Calculated properties

H-Ge(100) surface (2×1, 1 H on each dimer atom), etch step (*Ge)2(*GeH)Ge• + CH3F(g) → (*Ge)2(*GeH)GeF + CH3(g) (the dangling bond taking F from CH3F), simulation cell of 1.28 nm² by HSE06-D3(BJ)//r2SCAN+rVV10 (remark: not checked against measurements) => ΔE_ads prior to reaction (< 0 when bound) -0.21 eV, reaction energy from separated reactants to separated products 0.13 eV, energy change on forming the adsorbed products from the separated reactants -0.07 eV, E_des of the gaseous product 0.20 eV
a-InZnO (In:Zn = 1:5), O atom (bonded to 4 Zn; 3.26 Å from the defect) at an O vacancy holding one H (charge +1; as H on metal; the missing O was bonded to 4 Zn; nearest metals Zn at 1.9 Å, Zn at 2.0 Å, Zn at 2.1 Å, Zn at 3.1 Å and Zn at 3.1 Å) by r2SCAN (remark: such values missed their lab check; a learned potential made the glass) => C_Q(¹⁷O) -1.34 MHz, ηQ 0.86